DFT results

Crystal; Space group; Case; Method; Remark; Theoretical energy band gap [eV]; expt.
SnTaBa2O6; P4/mmm, No. 123; uniaxial strain ∥ [110]: -1.5%; hybrid DFT (HSE06); -; 0.00; -
CsNa2Sb; R-3m; -; hybrid DFT (HSE06); -; 0.85; -
Hf3Te2; I4/mmm, No. 139; (001) plane strained biaxially by +1.5%, remaining dimensions unchanged; HSE06+D3(BJ); -; 0.00; -
BiMgAu; P3m1, No. 156; -; hybrid DFT (HSE06); -; 0.00; -
Al5Rh3; Fmm2, No. 42; -; HISS; -; 0.00; -
TaTiCSe2; P3m1, No. 156; -; HSE06+D3(BJ); -; 0.00; -
TiIrCoAl; F-43m; on the lattice of HfIrCoAl; DFT (LDA); -; 0.00; -
Cu2ZnSiS4; Pc; +2% uniaxial strain along [100]; hybrid DFT (HSE06); -; 2.94; unstrained Cu2ZnSiS4 (phase not stated): optical gap 3.25 eV (300 K, unpolarized, absorption)
ordered Ga0.5Al0.5N; R3m, No. 160; (10-10)-plane biaxial strain: +2%; hybrid DFT (HSE06); -; 3.54; -
Al3Nb4; P6/mmm, No. 191; -; hybrid DFT (HSE06); -; 0.00; -
CuPtLa2; Amm2, No. 38; -; WC; -; 0.00; -
NbTaGa2Ba2O10; P-1, No. 2; -; DFT (r2SCAN); -; 3.65; -
boron(III) chloride; P63/m, No. 176; P = 3 GPa; vdW-DF3-opt2; -; 3.96; -
ordered Ta0.4Nb0.6N; P-6m2, No. 187; -; WC; -; 0.00; -
GaScMgS4; Imma, No. 74; -; hybrid DFT (HSE06); -; 1.40; -
Ga3CuAs2Se2; P-4m2, No. 115; P = 4.5 GPa; MS2; -; 0.47; -
AuSH; P-1, No. 2; -; HISS; -; 1.47; -
ordered Si0.5Ge0.5; Pmm2, No. 25; -; hybrid DFT (HSE06); -; 1.09; Si0.5Ge0.5 (alloy, amorphous): optical gap 1.45 eV (film, hydrogenated a-Si,Ge:H, about 50 at.% Ge, glow discharge, Tauc plot)
YGaAl2N4; Pmm2; on the lattice of ScGaAl2N4; hybrid DFT (HSE06); -; 2.86; -
BaNa4As2; R-3m, No. 166; -; DFT (PBEsol); -; 0.59; -
BiNa2KBr6; R3, No. 146; (0001)-plane biaxial strain: -0.8%; hybrid DFT (HSE06); -; 4.55; -
AlNbTi; Imm2, No. 44; -; hybrid DFT (HSE06); -; 0.00; -
NbLaBa2O6; C2/m, No. 12; uniaxial strain ∥ [010]: +2%; hybrid DFT (HSE06); -; 4.56; -
GaNbO4; F-43m; -0.75% uniaxial strain along [110]; DFT (PBEsol); -; 5.11; -
Al2GaBAs4; P3m1, No. 156; fixed GaAl2BP4 cell; HISS+SOC; -; 1.27; -
Zn3MgSe3Te; Amm2, No. 38; (001)-plane biaxial strain: +3%; hybrid DFT (HSE06); -; 2.15; -
InCdSr; Imm2, No. 44; -; N12; -; 0.00; -
3R-tungsten(IV) sulfide; R3m, No. 160; shear strain of +4.5% between the [1-100] and [11-20] directions; DD-r2SCANH; -; 1.55; unstrained WS2 (3R, R3m): optical gap 2.07 eV
Na2SrSbH; P4/mmm; -; DFT (LDA); -; 0.16; -
AgKPo; P4/nmm, No. 129; -; LDA (VWN); -; 0.00; -
Al2B2P3As; P3m1; +4.5% shear strain between [0001] and [11-20]; BEEF-vdW; doubtful: the gap is so narrow that the bands may be crossed or inverted; 0.12; -
Tl2CsI3; P-3m1, No. 164; fixed CsK2I3 cell; PBEsol0; -; 3.85; -